Computed values

[r2SCAN] InGaZnO4 (amorphous), O atom (bonded to 2 In and 1 Ga; 3.63 Å from the defect) at an O vacancy holding two H (charge +2; as one H on metal and a hydroxyl; the missing O was bonded to 2 Ga and 1 Zn; nearest metals Ga at 2.0 Å, Zn at 2.1 Å, Ga at 2.5 Å, Ga at 3.1 Å and In at 3.4 Å) (remark: not checked against measurements; a learned potential made the glass; without the cell's charged background, about 0.2 eV higher per unit of positive charge; with the core hole its sign may differ): initial-state O 1s binding-energy shift (relative to its element's mean in the defect-free film) = -0.21 eV, initial-state O 1s binding-energy shift (relative to the same atom without the defect) = 0.05 eV
[HSE06] S-substitutional H in freestanding ML GaS (remark: not checked against measurements): formation energy when neutral (from H2 gas and α-S) = 3.44 eV